DFT results

Formula  Case  Functional  Remark  Energy change on moving the solute from its most stable bulk Rh site to the most stable segregation site (negative if bound) [eV]
W at the Σ5 (310)[001] symmetric tilt grain boundary in fcc Rh  1.09 solute atoms per nm²  DFT (r2SCAN)  this method missed its lab check  -0.23